Cu₂Ac₂BaO₆ in I4/mmm by DFT-r2SCAN -> calculated VBM–CBM gap 0.5 eV
B₂AsN in I4̄2d by DFT-HSE06 -> calculated VBM–CBM gap 3.0 eV